Simulation summary

When unstrained AlSb (F-43m) is measured, the smallest direct gap is 2.21 eV (298 K). When wurtzite aluminum antimonide (+2.4% biaxial strain in the (0001) plane, other dimensions held) is calculated with GW (G₀W₀@LDA), the calculated minimum direct band gap is 0.895 eV. When ordered Sn₀.₂₅Si₀.₇₅O₂ (P1) is calculated with GGA-PBEsol, the calculated minimum direct band gap is 3.803 eV. When ordered WS₀.₅Se₁.₅ (P3m1) is calculated with GGA-PBE, the calculated minimum direct band gap is 1.304 eV. In the lab, Bi2Se3 (tetradymite, R-3m) at ambient pressure shows a band gap of 0.27 eV (298 K). We ran optB88-vdW on α-bismuth selenide (at 6 GPa) (remark: doubtful: the gap is so narrow that the bands may be crossed or inverted) and found that its calculated minimum direct band gap is 0.028 eV. When ordered Mg₀.₅Zn₀.₅SiN₂ (P2₁) (+0.8% uniaxial strain along [100]) is calculated with PBE0@PBE, the calculated minimum direct band gap is 6.197 eV. We ran HSE06@PBE on ordered ZnS₀.₅Te₀.₅ (P3m1) and found that its calculated minimum direct band gap is 1.085 eV. As measured, Mg0.4Zn0.6O (alloy, wurtzite, P63mc) has an optical gap of 4.35 eV (film, 298 K, approximate, excitonic absorption edge, barrier layers, optical transmittance). When ordered Mg₀.₄Zn₀.₆O (Imm2) (-1% uniaxial strain along [100]) is calculated with GGA-PBEsol, the calculated minimum direct band gap is 1.336 eV. When Ca₅CdO₆ (Cm) (+0.75% uniaxial strain along [100]) is calculated with PBE0+D4, the calculated minimum direct band gap is 4.644 eV. We ran GGA-PBE on C2Si (P3m1) (-2.4% biaxial strain in the (0001) plane) and found that its calculated minimum direct band gap is 2.905 eV. We ran GW (G₀W₀@PBE) on ScBN₂ (P3m1) and found that its calculated minimum direct band gap is 3.039 eV. We ran HSE06+D3(BJ)-ATM on ordered Hf₀.₅Zr₀.₅O₂ (I4̄m2) (+4.5% shear strain between [110] and [001]) and found that its calculated minimum direct band gap is 5.949 eV. In experiments on unstrained LiGaS2 (Pna21), the band gap is 4.15 eV. When LiGaS₂ (lithium thiogallate) (P2₁) (+2.4% uniaxial strain along [100]) is calculated with HSE06@PBE, the calculated minimum direct band gap is 3.413 eV.